* V₄Cr₃Pt (No. 123): DFT-r2SCAN Fermi-level density of states 0.64 per eV per atom
* TmPdZn (Pnma): DFT-r2SCAN Fermi-level density of states 0.41 per eV per atom
* BaSrMgAl (No. 216): DFT-r2SCAN Fermi-level density of states 0.93 per eV per atom
* ZrTaFe (No. 38): DFT-r2SCAN Fermi-level density of states 0.71 per eV per atom
* Mg₃Zn₄Ga₂ (No. 12): DFT-r2SCAN Fermi-level density of states 0.28 per eV per atom
* Ba₃Au₂In (No. 123): DFT-r2SCAN Fermi-level density of states 0.76 per eV per atom
* Cu5ZnSi (Cmcm): DFT-r2SCAN Fermi-level density of states 0.20 per eV per atom
* Ag₂AlS₃ (No. 44): DFT-r2SCAN Fermi-level density of states 0.48 per eV per atom